bare (0001)-oriented cobalt surface, ordered monolayer of the carboxylic acid C7H5F9O2 (R-COOH → RCOO* + ½ H2, R = 1H,1H,2H,2H-perfluorohexyl), molecular coverage 2.72 nm⁻², 1 per periodic cell
functional: optB88-vdW on rev-vdW-DF2 geometries
remark: not checked against measurements
ΔE_rxn per molecule (vs uncoated surface + gas, negative if favourable): -1.67 eV